Computed values

Ga7AlAs8 in F-43m, no. 216, interstitial Ru, an ordered alloy by r²SCAN with HSE06 band edges (remark: a lower state may be missing) → ZPL energy for electron capture by the +1 charge state 0.87 eV, relaxation energy for electron capture in charge state +1 0.13 eV, average phonon energy ⟨ħω⟩ for electron trapping at a defect of charge +1 24 meV, Huang–Rhys factor S (lower bound, electron capture, q = +1) 5.3, classical NMP barrier (e⁻ capture, initial charge state +1) 1.05 eV, photoluminescence linewidth at 300 K for recombination of a conduction-band electron with the defect in charge state +1 0.20 eV
aqueous reaction Si(OH)3-OH + H2PO4⁻ (Si–O bond scission), 3 further explicit waters, etchant at 1 mol/L, associative path by ωB97M-V/SMD//B3LYP-D4 (remark: this method missed its lab check) → free energy of the Si–O bond-forming transition state TS1 relative to the isolated reactants at 25 °C 38.0 kJ mol⁻¹, ΔG(INT1, adduct) at 25 °C relative to separated reactants 36.0 kJ mol⁻¹, relative Gibbs energy of TS2 (2 H transfers, 25 °C, separated reactants = 0) 58.2 kJ mol⁻¹, relative free energy at 25 °C of the adduct formed as the second intermediate, with the sum of the isolated reactants set to zero 47.6 kJ mol⁻¹, Gibbs free energy of the third intermediate (adduct) relative to the separated reactants at 25 °C 45.2 kJ mol⁻¹